[ωB97X-D3(BJ)] gaseous Ni(OH)(dmamp)⁻, doublet, anion of: (1-dimethylamino-2-methyl-2-propoxo)(hydroxo)nickel: Hirshfeld charge on the Ni atom = -0.03 e, Hirshfeld charge on the hydroxo ligand = -0.45 e, Hirshfeld charge on the 1-dimethylamino-2-methyl-2-propoxo ligand = -0.52 e, Hirshfeld spin population on the Ni atom = 0.94, Hirshfeld spin population on the hydroxo ligand = 0.02, Hirshfeld spin population on the 1-dimethylamino-2-methyl-2-propoxo ligand = 0.04